{"compound": "amorphous InGaZnO4", "system": "O atom (neighbours Ga at 1.94 Å (which has 5 O), In at 2.08 Å (6 O), Zn at 2.12 Å (5 O), In at 2.39 Å (6 O); 2.18 Å from the defect) at an O vacancy (charge +2; the missing O was bonded to 1 In and 3 Zn; nearest metals Zn at 2.0 Å, Zn at 2.1 Å, In at 2.3 Å, Zn at 2.6 Å and In at 3.2 Å), 1 eV broadening, energy scale calibrated to ZnO's measured peak", "method": "r2SCAN with half a core hole", "remark": "not checked against measurements; a learned potential made the glass", "O K-edge XANES peak height (absolute cross section, peak 1 of 4) [Mb]": 1.38, "maximum cross-section σ_max of O K-edge absorption peak 2 of 4 [Mb]": 0.62, "O K-edge absorption cross section at the 3rd of 4 peaks [Mb]": 0.63, "O K-edge XAS peak cross-section (peak 4 of 4) [Mb]": 0.77}
{"compound": "Cu substitution for Al at the (101)[010] symmetric tilt GB in CuAl2 (θ phase)", "system": "aluminum site, 2.4 Å from the GB plane, single antisite in a boundary cell of 0.92 nm²", "method": "r2SCAN", "remark": "not checked against measurements; a lower structure of the clean boundary exists", "segregation energy E_seg (zero: solute substituting in bulk CuAl2, negative: bound) [eV]": -0.16}
{"compound": "amorphous HfO2 surface with an OH density of 6.7 nm⁻²", "system": "reaction O-H* + Hf(NMe2)4 → O-Hf(NMe2)3* + HNMe2 (Hf(NMe2)4 = tetrakis(dimethylamido)hafnium) at a full inhibitor layer of CF3COOH (bound by CF3COOH + OH* → C2O2F3* + H2O; 4.2 per nm²), less one molecule per cell,, cell footprint 1.19 nm²", "method": "ωB97M-V//r2SCAN+rVV10", "remark": "not checked against measurements; from a constrained structure, not a true saddle; one patch of a glass that a learned potential made", "ETS − E(separated reactants) [eV]": -0.56, "activation barrier relative to the adsorbed state [eV]": 0.45, "ΔETS, inhibited minus uninhibited surface, each at its best site [eV]": 1.57}
{"compound": "OH-terminated amorphous SiO2 (4.1 OH nm⁻²)", "system": "etch step (*O)2Si(OH)2 + HCOOH(g) → (*O)Si(OCHO)(OH)2 + *OH (HCOOH breaking the Si-O back bond; once the site has reacted with 1 H2O), Si site, reactant r(Si-O) = 1.61, 1.63, 1.63, 1.63 Å, rupture of the 1.63 Å bond, A_cell = 1.45 nm²", "method": "transition-state theory on HSE06-D3(BJ)//r2SCAN+rVV10 with a CCSD(T) cluster correction", "remark": "r2SCAN+rVV10 missed its lab check on barriers; one patch of a glass that a learned potential made; one site of one small amorphous model; the surface is metastable, as it has a lower form", "log10 of the forward rate per vacant site (s⁻¹) from the gas at a reactant partial pressure of 1 Torr and 250 °C": -6.4, "log10 of the forward rate per vacant site (s⁻¹) from the gas at a reactant partial pressure of 1 Torr and 600 °C": -3.4, "decadic logarithm of the barrier-crossing rate constant in s⁻¹ from the adsorbed state at 25 °C": -13.1, "decadic logarithm of the barrier-crossing rate constant in s⁻¹ from the adsorbed state at 250 °C": -2.3, "decadic logarithm of the barrier-crossing rate constant in s⁻¹ from the adsorbed state at 600 °C": 3.5}
{"compound": "an extra Y atom in amorphous W2N", "system": "relaxed from the largest voids, mean over sites", "method": "RPBE on r2SCAN geometries", "remark": "the same calculation in r2SCAN missed its lab check; a learned potential made the glass; a lower path may be missing; the glass settled further at some sites; single hops understate the barrier to diffusion", "energy barrier of the most facile single hop [eV]": 2.22, "solution energy at the saddle point of the lowest-barrier hop, relative to bulk Y [eV]": 0.93}
{"compound": "α-AlF3", "space_group": "R-3c", "system": "Si on F's site", "method": "r2SCAN", "number of singly occupied orbitals in the +3 charge state": 0.0, "number of singly occupied orbitals in the +2 charge state": 1, "number of singly occupied orbitals in the +1 charge state": 0.0, "number of singly occupied orbitals in the 0 charge state": 1, "number of singly occupied orbitals in the -1 charge state": 0.0, "number of singly occupied orbitals in the -2 charge state": 1}
{"compound": "structurally rearranged OH-functionalized amorphous Al2O3 surface following OH-to-Cl ligand exchange at 3.6 nm⁻²", "system": "reaction OH(surface) + HCl(g) → Cl(surface) + H2O(g), simulation cell with a 1.11 nm² cross-section parallel to the surface", "method": "HSE06//r2SCAN+rVV10", "remark": "not checked against measurements; a rebuilt layer, which a real surface needn't reach; one patch of a glass that a learned potential made", "avg. reaction energy, zero to current coverage [eV]": -0.18, "incremental reaction energy, averaged from 1.8 per nm² up to this coverage [eV]": -0.03}
{"compound": "gallium mononitride", "space_group": "P6_3mc", "system": "Cr substituting for Ga at an a-type threading edge dislocation (TED), Burgers vector 1/3⟨11-20⟩, line along [0001], glide plane (1-100), core structure: 5/7 ring, one defect per 10.4 Å of line", "method": "HSE06 on r2SCAN geometries", "remark": "the same calculation in r2SCAN missed its lab check in Si", "defect–dislocation interaction energy, attraction counted as positive, Fermi energy 1.6 eV above the valence band edge [eV]": 0.49, "defect–dislocation interaction energy, attraction counted as positive, Fermi energy 2.8 eV above the valence band edge [eV]": 1.27}
{"compound": "gas-phase dissociative electron attachment e⁻ + ZnH(OMe) → ZnH + OCH3⁻", "method": "PBE0-D3(BJ)//ωB97X-D3(BJ)", "remark": "not checked against measurements", "minimum energy thermochemically required for the reaction at 0 K [eV]": 2.09}
{"compound": "amorphous SiO2 on amorphous InGaZnO4", "system": "interstitial H (charge +1; 6.0 Å into the amorphous InGaZnO4 from the interface; nearest its centre are H at 0.0 Å, O at 1.0 Å and O at 1.9 Å) in a stack", "method": "PBEsol on HSE06 geometries", "remark": "atoms' shifts narrowly missed their lab check; one small model of the interface", "initial-state O 1s binding energy shift due to the defect, for a single atom 3.1 Å from the defect centre [eV]": 0.31, "initial-state O 1s BE shift due to the defect for the atom with the lower of 2 distinct values 3.5 Å from its center [eV]": 0.15, "initial-state O 1s core-level shift (CLS) in binding energy due to the defect for a single atom at 3.5 Å from its centre (higher in value of 2 inequivalent sites there) [eV]": 0.38, "initial-state Zn 2p binding energy shift due to the defect, for a single atom 3.5 Å from the defect centre [eV]": 0.20}
{"compound": "SiH2(SiH3)-SiH3 + OH⁻ + N(CH3)4⁺ (aqueous Si–Si cleavage, Si cluster model)", "system": "associative route in 1 M pre-associated etchant with 3 extra explicit solvent waters", "method": "ωB97M-V/C-PCM//B3LYP-D4", "remark": "this method missed its lab check", "ΔG‡ at 25 °C (maximum rise in G from the reactants or any prior minimum) [kJ/mol]": 40.2, "log10 of the pseudo-first-order Eyring rate constant per bond in s⁻¹ at 25 °C and 1 mol/L preassociated etchant": 5.8}
{"compound": "a regular Si-Si bond near the interface of SiO2 on Si(001) (model 3)", "system": "1.6 Å into the Si from interface 1, total charge 0, reaction: Si-Si + H2 → Si-H + H-Si", "method": "r2SCAN + transition-state theory with a kT/h prefactor", "remark": "one path at one site in one model; not checked against measurements", "log10 of the backward rate constant in s⁻¹, including ZPE correction, at 125 °C": -5.9, "log10 of the backward rate constant in s⁻¹, including ZPE correction, at 400 °C": 2.0}
{"compound": "bare (111) face of copper", "system": "1-hexyne adsorbed, cell footprint 0.88 nm²", "method": "RPBE//r2SCAN+rVV10", "remark": "not checked against measurements", "non-dissociative adsorption energy (negative if bound) [eV]": -0.19}
{"compound": "5-layer stack of WS2 in AbA BcB CaC AcA CaC stacking", "system": "stacking sequence read from the bottom up, capital letters denote anions", "method": "HSE06-D3(BJ) on r2SCAN+rVV10 geometries", "remark": "not checked against measurements", "electrostatic potential step Δφ across the slab (vacuum above minus below) [mV]": -98.5, "out-of-plane 2D polarization (positive upward) [pC/m]": -0.872}
{"compound": "beta-trisilicon tetranitride", "space_group": "P6_3/m", "system": "pair made of a C dopant on a N site and a P dopant on a Si site (C_N–P_Si), charge -1, spin 1/2, on the N site with 3 Si at a mean 1.74 Å, about Cs symmetry, nucleus: N with 2 Si at 1.68 to 1.71 Å and 1 P at 1.82 Å, 1.82 Å from the atom with the most spin, mean of 2 alike", "method": "r2SCAN on HSE06 geometries", "remark": "this charge is never the stable one", "e²Qq/h (¹⁴N) [MHz]": -2.43, "net spin within the atom's Voronoi cell [electrons]": 0.156}
{"compound": "C interstitial at the asymmetric 86° (8 -9 1 5)/(4 -3 -1 -15) grain boundary in hcp Ru", "system": "site 35 of 84, sorted from most to least stable with an ML potential, 0.97 solute atoms nm⁻²", "method": "LAK + Landauer transport", "remark": "the same calculation in r2SCAN missed its lab check on pure metals' clean boundaries", "solute-induced increase in specific grain boundary resistance [fΩ m²]": 0.055, "RA product [fΩ m²]": 0.877, "1 − T̄ for electrons incident from the (8 -9 1 5) grain (T̄ = mean transmission probability) [%]": 56.2, "1 − T̄ for electrons incident from the (4 -3 -1 -15) grain (T̄ = mean transmission probability) [%]": 61.9, "conductance per area from the Landauer formula [×10¹⁵ S/m²]": 0.6733}